Calculated properties

## TiSi₃C₄ (#115), +2% biaxial strain in the (001) plane
DFT (PBEsol) results
elastic constant C33: 298.9 GPa
elastic constant C44: 92.86 GPa
energy relative to the unstrained cell: 9.204 meV/atom
mean in-plane stress, positive in tension: 6.740 GPa
Poisson's ratio (Hill average): 0.271
longitudinal speed of sound in a polycrystal: 9.832 km/s